{"compound": "Ni5Cu", "space_group": "P4/mmm", "system": "(101) surface, 7.2 Å film", "method": "LDA", "magnetic moment [μB/atom]": 0.51}
{"compound": "Ba2SrCaP2O", "space_group": "Immm", "method": "LMBJ", "hole mass (harmonic mean over directions) [m_e]": 0.435}
{"compound": "AgSnBi", "space_group": "R-3m", "system": "neutral Ag-on-Sn antisite, 24-atom cell", "method": "PBEsol", "density of states within about 0.4 eV of the Fermi level [states/eV per atom]": 0.273}
{"compound": "CaLa9Y2", "space_group": "P4/mmm", "system": "neutral Y vacancy, supercell size: 24 atoms, reference: pure elements", "method": "PBEsol", "formation energy [eV]": 1.59}
{"compound": "Ti5Ta5Si6", "space_group": "Amm2", "system": "neutral Ta vacancy (next to 5 Si, 4 Ta and 6 Ti), 32-atom cell, from the pure elements", "method": "PET-OMat-S (machine-learned potential)", "formation energy [eV]": 3.20}
{"compound": "Hf2Ni2Zn3(100)", "space_group": "C2/m", "system": "film thickness 8.2 Å", "method": "HSE06", "remark": "doubtful: it includes the strain energy of another functional's geometry", "surface energy [J/m2]": 2.00}
{"compound": "MgIrRhAl(110)", "space_group": "F-43m", "system": "film thickness 10.7 Å", "method": "vdW-DF2", "remark": "doubtful", "density of states within about 0.2 eV of the Fermi level [states/eV per atom]": 0.509}
{"compound": "RuRhPt2Al4(110)", "space_group": "P4mm", "system": "film thickness 6.5 Å", "method": "PBEsol", "density of states within about 0.2 eV of the Fermi level [states/eV per atom]": 0.374}
{"compound": "La6CoTe2", "space_group": "P31m", "system": "Sr at the La position (13-fold site), 1 out of 18", "method": "HSE06", "density of states within about 0.4 eV of the Fermi level [states/eV per atom]": 0.813}
{"compound": "half-Heusler TiIrAs", "method": "r2SCAN", "calculated smallest direct gap [eV]": 1.130}
{"compound": "Fe2Pt", "space_group": "Fd-3m", "method": "PBEsol+DMFT", "largest lasting moment of a d shell in the paramagnet [μB]": 2.161, "largest instantaneous moment of a d shell [μB]": 2.554}
{"compound": "Heusler MnFe2Si", "system": "Cr at the Mn position, 1 out of 8", "method": "HSE06", "remark": "doubtful: the cell isn't fully relaxed", "density of states within about 0.4 eV of the Fermi level [states/eV per atom]": 0.152, "spin polarisation near the Fermi level [%]": 97.95, "net spin moment of the cell [μB]": 23, "largest spin moment on one atom [μB]": 3.698}
{"compound": "PdGeBi(100)", "space_group": "C2/m", "system": "film thickness 8.8 Å", "method": "PBEsol", "calculated band gap [eV]": 0.00}
{"compound": "Co3Ni3Cu4", "space_group": "P3m1", "system": "Ir at the Co position (next to 9 Co and 3 Cu), Ir doping level: 11.1%", "method": "r2SCAN", "density of states within about 0.4 eV of the Fermi level [states/eV per atom]": 0.721, "largest spin moment on one atom [μB]": 2.015}
{"compound": "Sn2HfZrS6", "space_group": "Pmc21", "method": "HSE06", "calculated band gap [eV]": 1.71}
{"compound": "Sn3Ge2Si7", "space_group": "Cm", "system": "neutral Sn vacancy (next to 1 Ge, 1 Si and 2 Sn), 36-atom cell, from the pure elements", "method": "PBEsol", "formation energy [eV]": 0.80}